monoclinic ZrO<sub>2</sub>, Zr-site Os, charge 0, spin 1, about C1 symmetry, nucleus: Zr with 7 O at 2.06 to 2.33 Å, 3.36 Å from the atom with the most spin / PBEsol on HSE06 geometries (remark: hardly checked against measurements for such a metal; the isotropic part lacks core polarization) / axial ⁹¹Zr hyperfine coupling b (A∥ = a + 2b): -0.81 MHz